Simulation summary

1. CdZn3Se2STe [Cm]: HSE theoretical band gap Eg 1.8 eV
2. AgCu3In2 [P3m1]: DFT-LDA (remark: doubtful: it includes the strain energy of another functional's geometry) ΔEf 0.2 eV/atom
3. B3V2 [Cmcm], under uniaxial strain of +3% in the [100] direction, other dimensions fixed: r²SCAN DOS within ~0.2 eV of EF 0.403 states/eV per atom, elastic strain energy 11.32 meV per atom, longitudinal stress in uniaxial tension (+) or compression (−) 14.17 GPa
4. Cd2HgS2Te [Imm2], (010) in-plane biaxial strain of -1.5%: GGA-PBEsol elastic strain energy 3.099 meV per atom, average in-plane stress (σxx + σyy)/2 (tensile > 0) -1.188 GPa
5. BGaTa2 [R3m]: PET-OMAD-S (machine-learned potential) bulk elastic modulus 170 GPa
6. CuGaTe4Zn2 [I-42m], (100) in-plane biaxial strain of -1.6%: HSE theoretical min. direct gap 1.718 eV, elastic strain energy 3.230 meV per atom, average in-plane stress (σxx + σyy)/2 (tensile > 0) -1.166 GPa
7. Gd3InO [P-4m2]: GGA-PBEsol volumetric mass density 9.192 g cm⁻³, avg. NN distance rNN 2.584 Å, a 4.775 Å, c-axis lattice parameter 4.774 Å, mean In-site bond distance (CN = 12) 3.376 Å
8. La2InCu [Fm-3m]: r²SCAN+SOC ΔEf -0.3 eV/atom
9. Pt2AgGa2 [P-3m1]: HISS (remark: without LO-TO splitting) maximum zone-center phonon frequency (no LO-TO splitting) 215 cm⁻¹
10. Al5Rh2Ru3 [P2/m]: MACE-MPA-0 (machine-learned potential) Hill shear modulus 130.8 GPa, Young's modulus (Voigt–Reuss–Hill average) 322.6 GPa, isotropic Poisson ratio (VRH) 0.233, longitudinal sound speed in the polycrystalline material 6.904 km/s, aggregate shear-wave velocity VS 4.072 km/s, elastic-constant Debye temperature TD 563.4 K
11. Mo6B3C [Amm2]: rVV10 cell volume per atom 12 A^3/atom
12. Ge6SSe4Te [P3m1]: GGA-PBEsol (remark: without LO-TO splitting) maximum zone-center phonon frequency (no LO-TO splitting) 237 cm⁻¹
13. Ga5Pd [P-62m]: WC (remark: doubtful) DOS within ~0.2 eV of EF 0.342 states/eV per atom
14. TiSi4C5 [I-4]: WC theoretical band gap Eg 1.8 eV
15. Al5As4Sb [I-4], +1.6% uniaxial strain along [001]: r²SCAN mean transverse normal strain -0.502 %
16. GaAl2P2N [Imm2]: r²SCAN ΔEf -0.6 eV/atom